Simulation summary

According to RPBE, the Si_Ge–F_i center in Ge (charge state +1, C1 symmetry, experimental lattice parameters) has a bond length r(Si–F) at the defect centre (64-site cell, one-point Brillouin-zone sampling) of 1.713 angstrom.